Simulation summary

With DFT-HSE06, we obtain for the P_Si–C_Si complex in β-Si3N4 (charge 0, spin 1/2, about C1 symmetry, nucleus: Si with 4 N at 1.73 to 1.77 Å, 3.0 Å from the atom with the most spin) (remark: the isotropic part lacks core polarization) a ²⁹Si a_iso of -73.0 MHz and an anisotropic ²⁹Si hyperfine constant b (A∥ = a + 2b) of -4.01 MHz.